Calculated properties

## Si0.5Ge0.5(100)-(2×1), with one H on each dimer atom, after adsorbing 6.5 O per nm², 1.23 nm² cell
r²SCAN+rVV10 results
remark: a rebuilt layer, which a real surface needn't reach; from a provisional projection; one random arrangement of the alloy
mean ICOHP prior to modification of the retained back-bonds to Ge and Si neighbours, for surface Si later bound to 1 newly introduced O: -5.37 eV
average ICOHP per intact back bond to Ge or Si on the modified surface, for surface Si coordinated by 1 added O: -5.59 eV